{"compound": "ZnKHTe", "space_group": "No. 186", "method": "r²SCAN+rVV10", "shear modulus [GPa]": 18, "Young's modulus [GPa]": 45}
{"compound": "Ag16Hg7PdGe8S32", "space_group": "P1", "method": "DFT (r2SCAN)", "holes' distance to the next band at their edge [eV]": 0.04, "holes' least distance to the next band, among the states near their edge [eV]": 0.02, "distance from the holes' edge to the other spin's [eV]": 0.00}
{"compound": "CuV2O5", "space_group": "Pnma", "method": "hybrid DFT (HSE06)", "theoretical band gap [eV]": 1.60}
{"compound": "CuBe3AlO5", "space_group": "P3m1", "system": "(11-20) surface", "method": "DFT (r2SCAN)", "ionization energy [eV]": 4.64}
{"compound": "Hf4Bi4Ba3K5O24", "space_group": "No. 215", "method": "DFT (LDA)", "density [g/cm³]": 7.56, "energy above competing phases [meV/atom]": 8, "states at Fermi level [per eV per atom]": 0.36}
{"compound": "Os2LaGeSi", "space_group": "No. 107", "method": "DFT (r2SCAN)", "volume [Å³ per atom]": 18.4}
{"compound": "SrBe4SnO7", "space_group": "F-43m", "system": "neutral O vacancy, O-rich", "method": "r²SCAN+rVV10", "formation energy [eV]": 5.88}
{"compound": "ordered Mg0.25Cd0.5Zn0.25S", "space_group": "No. 121", "method": "DFT (r2SCAN)", "electronic permittivity by r2SCAN": 4.97}
{"compound": "CuBaO2", "space_group": "No. 63", "method": "r²SCAN+U", "density [g/cm³]": 5.86, "energy above competing phases [meV/atom]": -25}
{"compound": "(3 1 1) W8Ta3N18 surface", "space_group": "No. 38", "method": "DFT-PBEsol", "surface energy [J/m²]": 2.44}
{"compound": "Ga15ZnCu15YbTe32", "space_group": "No. 1", "method": "HSEsol", "magnetic moment [μB per atom]": 0.00}
{"compound": "(0 0 1) Zn2MgO3 surface", "space_group": "No. 71", "method": "DFT (r2SCAN)", "surface energy [J/m²]": 0.92}